formula, symmetry, system, functional, remark, result
HNEtMe adsorbed on bare NiAl(110), -, "coverage 1.08 per nm², intact", r2SCAN+rVV10, -, net charge of the adsorbed species by Bader partitioning -0.08 e; work function shift upon adsorption -1.31 eV
H-covered Si(001)-2×1, -, "reaction BCl3(g) + H* → BCl2* + HCl(g) (exchange with a surface group; the two bonds swap partners) at a surface Ge atom next to Si, 2.36 nm² cell", r2SCAN+rVV10, not checked against measurements, "barrier height referenced to the adsorbed state 1.37 eV; E_TS relative to separated reactants 1.11 eV; reverse activation barrier measured from the adsorbed final state 0.76 eV; E_a,overall incl. desorption (largest energy increase from any state to a later one) 1.37 eV"
wurtzite ZnO doped with 25% Be on the cation sites, -, "(0001) film at -2% biaxial strain, one quasi-random Zn36Be12O48 cell, single domain", LDA, not checked against measurements; linear only in small strains, elastic tensor component C11 264 GPa; elastic tensor component C12 152 GPa; elastic tensor component C13 130 GPa; elastic tensor component C33 302 GPa; elastic tensor component C44 48 GPa
"ZrO2 (polar orthorhombic, Pca2_1) co-doped with Al on 6.25% and Ce on 3.12% of cation sites, with charge-compensating vacancies on 1.56% of the O sublattice", -, "stress-free, one quasi-random Zr29Al2CeO63 cell", r2SCAN+rVV10, -, average transverse effective charge Z*_T of Al 3.47 e; average transverse effective charge Z*_T of Zr 5.34 e; average transverse effective charge Z*_T of Ce 5.41 e; average transverse effective charge Z*_T of O -2.65 e
gaseous IrO(OH)2, -, name: dihydroxooxoiridium, ωB97M-V//ωB97X-D3(BJ), not checked against measurements, first vertical ionization energy 9.65 eV; IP_ad 9.33 eV; vertical electron affinity (VEA) 1.44 eV
GaN, -, "Ge_N defect, charge -1, atom: Ge with 4 Ga at 2.21 to 2.22 Å, part of the defect", PBEsol ΔSCF on r2SCAN geometries, such values missed their lab check, Ge 2p binding energy minus that of germanium substituting for gallium in charge state +1 -4.35 eV
CoSi, P213, "free-standing 0.66 nm thick (100) film, 12 atomic layers, both faces Co/Si-terminated and cut 0.87 Å above the next Co/Si layer, with 5.2 O atoms/nm² adsorbed in an ordered layer on the top face, 300 K, current along the less conductive in-plane <100> axis", PBEsol on rescaled r2SCAN geometries, not checked against measurements, width-normalised ballistic conductance for a chemical potential shift of -0.2 eV 1.60 G₀/nm; width-normalised ballistic conductance for a chemical potential shift of -0.1 eV 1.68 G₀/nm; width-normalised ballistic conductance for a chemical potential shift of +0.1 eV 2.13 G₀/nm; width-normalised ballistic conductance for a chemical potential shift of +0.2 eV 2.93 G₀/nm
"F-doped amorphous In-Zn-O (one F_O, In:Zn = 5:1)", -, "at an O site originally bonded to Zn at 1.87 Å, Zn at 1.91 Å, In at 2.03 Å", HSE06, a learned potential made the glass; not checked against measurements; one site in one model; includes a lasting rearrangement of the glass, (−/+) CTL below the CBM -1.45 eV
amorphous oxide with a metal composition of In:Ga:Zn = 3:1:2, -, "O atom (bonded to 1 In and 2 Ga; 3.59 Å from the defect) at interstitial H (charge -1; as a hydroxyl; nearest metals Ga at 2.5 Å, In at 2.8 Å, Zn at 2.8 Å, Zn at 3.2 Å and Ga at 3.3 Å)", r2SCAN, "not checked against measurements; a learned potential made the glass; it may ionize in a larger cell; metals trap two of the electrons, and in HSE06 such forms are almost never as stable as charge +1; without the cell's charged background, about 0.2 eV higher per unit of positive charge; with the core hole its sign may differ", O 1s XPS binding energy shift (initial-state approximation) referenced to the mean of all O sites in the defect-free film 0.88 eV; initial-state O 1s core-level shift (CLS) from the same atom's binding energy in the pristine structure 0.44 eV
amorphous Al2O3 film surface with an areal OH density of 7.2/nm², -, "reaction O-H* + MoO2Cl2 → O-MoO2Cl* + HCl at a full inhibitor layer of butylamine (bound by BuNH2 + OH* → C4H10N* + H2O; 3.6 per nm²), 1.11 nm² cell", optB88-vdW//r2SCAN+rVV10, not checked against measurements; an unconfirmed saddle; one patch of a glass that a learned potential made; the slab has a lower form, E_TS relative to the separated reactants -0.29 eV; surface reaction barrier starting from the adsorbed state 0.69 eV
O vacancy with 2 added F near the a-SiO2/a-InGaZnO4 interface (model 2), -, 5.7 Å into the amorphous SiO2 from interface 1, HSE06, one site in one model; not checked against measurements, "total energy gain from adding 2 free F atoms, charge state 0 throughout 10.51 eV; binding energy of 2 F relative to free atoms (positive = bound), with the Fermi level at the valence band maximum of amorphous InGaZnO4 7.22 eV; E_b relative to 2 free F atoms (positive if bound), E_F at midgap of a-InGaZnO4 9.84 eV; total energy gain from adding 2 free F atoms, with the Fermi level at the bottom of the conduction band of amorphous InGaZnO4 10.51 eV"
Si4O5N2 glass, -, "reaction Si-N + NH3 → Si-NH2 + H-N of one molecule with one Si-N bond, at one 1.71 Å bond picked as typical, with the attacked Si bonded to 4 N, and the leaving N to 3 Si at angles of 113° and 129° to the bond", PBE0-D3(BJ) on r2SCAN+rVV10 geometries, not checked against measurements; a learned potential made the glass; other bonds change too, pre-reactive complex energy relative to the separated reactants (free molecule and empty glass) 0.76 eV
Ga2O3 in the amorphous phase, -, "O atom (bonded to 3 Ga; 2.88 Å from the defect) at an O vacancy (charge 0; the missing O was bonded to 3 Ga; nearest metals Ga at 1.5 Å, Ga at 1.6 Å, Ga at 2.2 Å, Ga at 3.4 Å and Ga at 3.5 Å)", HSE06 on r2SCAN geometries, such values missed their lab check; a learned potential made the glass, NQCC C_Q for ¹⁷O 6.11 MHz
reaction Mo(CH2CHCH2)Cp(CO)2* → Mo(CH2CHCH)Cp(CO)2* + H* on Mo(110) precovered with 1.7 (Cp) per nm², -, 1.75 nm² cell, optB88-vdW//rev-vdW-DF2, "the same calculation in rev-vdW-DF2 missed its lab check on clean surfaces' barriers; an adsorbed state may be short-lived; no saddle, as the path falls straight to the products", "barrier along the proposed path, relative to the adsorbed reactant 0.19 eV"
AlN, -, "C_Al defect, charge +2, spin 1/2, about Cs symmetry, nucleus: C with 3 N at 1.41 Å, part of the defect, 2.76 Å from the atom with the most spin", HSE06, -, principal ¹³C hyperfine coupling constant of smallest magnitude 1.76 MHz; ¹³C hyperfine principal value A_2 (intermediate in magnitude) 1.78 MHz; principal ¹³C hyperfine coupling constant of largest magnitude 3.29 MHz; core-polarization correction to the ¹³C Fermi-contact hyperfine coupling 0.67 MHz
amorphous SiO2 film surface with an areal OH density of 4.1/nm², -, "reaction O-[C3H9Si]* + HfCp2Cl2 → O-Hf(C5H5)2Cl* + [C3H9Si]Cl (HfCp2Cl2 = dichlorobis(cyclopentadienyl)hafnium) at a full inhibitor layer of (dimethylamino)trimethylsilane (bound by SiMe3(NMe2) + H* → SiC3H9* + C2H7N; 2.8 per nm²), less one molecule per cell,, 1.45 nm² cell", ωB97M-V//r2SCAN+rVV10, not checked against measurements; a higher saddle may lie on the way; one patch of a glass that a learned potential made; the slab has a lower form, E_TS relative to the separated reactants 2.08 eV; surface reaction barrier starting from the adsorbed state 3.07 eV